Computed values

* Sn$_2$O$_3$ (R$\bar{3}$): HSE06+D3 computed E$_g$ (direct) 3.57 eV, density 5.81 g cm⁻³, decomposition energy ΔE$_d$ (compound minus competing phases) 100 meV/atom